Computed values

crystal & space group & case & method & remark & result \\
\hline
alpha-quartz SiO$_{2}$ & - & C$_{Si}$ center, charge -1, spin 1/2, about C1 symmetry, nucleus: O with 1 C at 1.36 Å and 1 Si at 1.63 Å, 1.36 Å from the atom with the most spin, the higher in isotropic coupling's size of 2 such & HSE06 & this charge is never the stable one & ¹⁷O isotropic hyperfine coupling constant -6.27 MHz; uniaxial hyperfine constant b of the oxygen-17 nucleus (A∥ = a + 2b) -16.8 MHz; ¹⁷O quadrupole coupling constant -9.13 MHz; η$_{EFG}$ 0.46; Voronoi spin population of the atom 0.087 electrons; integrated s spin density inside the atomic PAW sphere 0.001 electrons \\
baddeleyite-type HfO$_{2}$ & - & Ni$_{Hf}$ center, charge -1, spin 1/2, about C1 symmetry, nucleus: O with 2 Hf at 2.01 to 2.08 Å and 1 Ni at 2.14 Å, 2.14 Å from the atom with the most spin & r²SCAN on HSE06 geometries & the ground state is unsure; in a test radical the isotropic part was over 25% off the all-electron value & ¹⁷O isotropic hyperfine coupling constant -61.3 MHz; uniaxial hyperfine constant b of the oxygen-17 nucleus (A∥ = a + 2b) -13.8 MHz \\
theta-Al2O3 & C2/m & F on O's site, charge 0, spin 1/2, on the O site with 3 Al at a mean 1.79 Å, about Cs symmetry, nucleus: O with 3 Al at 1.75 to 1.87 Å, 1.75 Å from the atom with the most spin, mean of 2 alike & DD-PBE0 on HSE06 geometries & this charge is never the stable one & ¹⁷O isotropic hyperfine coupling constant -68.7 MHz; uniaxial hyperfine constant b of the oxygen-17 nucleus (A∥ = a + 2b) -6.40 MHz; ¹⁷O quadrupole coupling constant 2.68 MHz; Voronoi spin population of the atom 0.052 electrons \\
HfZrO4 & Pc & N on O's site, polar orthorhombic phase, Hf and Zr in alternate (001) planes, charge 0, spin 1/2, on the O site with 2 Hf and 1 Zr at a mean 2.11 Å, about C1 symmetry, nucleus: O with 2 Hf at 2.13 to 2.26 Å and 2 Zr at 2.13 to 2.28 Å, 2.84 Å from the atom with the most spin & r²SCAN on HSE06 geometries & this charge is never the stable one; in a test radical the isotropic part was over 25% off the all-electron value & ¹⁷O isotropic hyperfine coupling constant -8.05 MHz; uniaxial hyperfine constant b of the oxygen-17 nucleus (A∥ = a + 2b) -4.33 MHz \\